DFT results

1. NbN (100) contact to single-layer WSe2: r2SCAN+rVV10 with HSE06 band edges (remark: this method failed a lab check: a barrier's change between two contacts, against spectra) Schottky barrier height for electrons 0.327 eV, Schottky barrier height for holes 1.422 eV
2. Tl (0001)/BN (0001) (layered boron nitride type): r2SCAN+rVV10 with HSE06 band edges Schottky barrier height for electrons 2.24 eV
3. ScSi/BeTe (001): r2SCAN with HSE06 band edges (remark: this method failed a lab check: a barrier's change between two contacts on one III–V crystal; this method failed a lab check: a barrier's change between two nitrides or other such compounds on Si or Ge) Schottky barrier height for electrons 1.37 eV, Schottky barrier height for holes 1.04 eV
4. Cu (001)/BaO-ended cubic perovskite-type BaSnO3 (001): r2SCAN+rVV10 with HSE06 band edges Schottky barrier height for electrons -0.26 eV